| Formula | Symmetry | Case | Functional | Remark | Result |
|---|---|---|---|---|---|
| hexagonal Rh₅Pt | P6̄2m, hexagonal | Rh_{Pt}⁰ defect, 36-atom cell | SCAN+rVV10 | - | density of states within about 0.4 eV of the Fermi level 1.662 states/eV per atom |
| tetragonal W₂MoGe₂Si₄ | I4mm, tetragonal | W_{Mo}⁰ defect, 36-atom cell, from the pure elements | DFT-HSE06 | doubtful: it includes the strain energy of another functional's geometry | defect formation energy 0.61 eV |